First-principles data

AlBN$_{2}$ in Amm2, under 2 GPa pressure
functional: PBE+D3(BJ)
longest center-to-vertex distance in the B coordination polyhedron: 1.581 Å
change in cell volume: -4.517 %

NiFeB$_{2}$ in Pmn2$_{1}$, under biaxial strain of -1% in the (001) plane
functional: DFT-LDA
longest center-to-vertex distance in the B coordination polyhedron: 2.133 Å
out-of-plane strain ε$_{⊥}$ for the (001) orientation: 0.858 %

SbB$_{7}$N$_{8}$ in Cm, uniaxially strained by -1.5% along [010]
functional: PBE+D3(BJ)
longest center-to-vertex distance in the B coordination polyhedron: 1.463 Å

Ga3Al2BN6 in Cm, at 2 GPa
functional: GGA-PBEsol
longest center-to-vertex distance in the B coordination polyhedron: 1.773 Å
change in cell volume: -0.933 %

AlB$_{3}$N$_{4}$ in Pmm2, under 3 GPa pressure
functional: rev-vdW-DF2
longest center-to-vertex distance in the B coordination polyhedron: 1.497 Å
change in cell volume: -6.104 %

orthorhombic CrB, uniaxially strained by -1% along [010]
functional: r²SCAN
longest center-to-vertex distance in the B coordination polyhedron: 1.768 Å
strain averaged over the two transverse directions: 0.226 %

NiCoB$_{2}$ in Amm2, under biaxial strain of -3% in the (001) plane
functional: GGA-PBEsol
longest center-to-vertex distance in the B coordination polyhedron: 2.137 Å

Ga$_{2}$InBN$_{4}$ in Cm, under 5 GPa pressure
functional: GGA-PBEsol
longest center-to-vertex distance in the B coordination polyhedron: 1.780 Å
change in cell volume: -2.564 %

Zn$_{4}$SbB$_{3}$O$_{10}$ in Cm, uniaxially strained by +1% along [100]
functional: GGA-PBE
longest center-to-vertex distance in the B coordination polyhedron: 1.398 Å
strain averaged over the two transverse directions: -0.316 %

FeCoB in Ima2, -1.5% biaxial strain in the (001) plane
functional: GGA-PBEsol
longest center-to-vertex distance in the B coordination polyhedron: 2.130 Å
out-of-plane strain ε$_{⊥}$ for the (001) orientation: 1.319 %

B4As3Sb in Cm, -2% biaxial strain in the (001) plane
functional: GGA-PBEsol
longest center-to-vertex distance in the B coordination polyhedron: 2.213 Å
out-of-plane strain ε$_{⊥}$ for the (001) orientation: 0.895 %

AlB$_{2}$N$_{3}$ in Cmc2$_{1}$
functional: r²SCAN
longest center-to-vertex distance in the B coordination polyhedron: 1.642 Å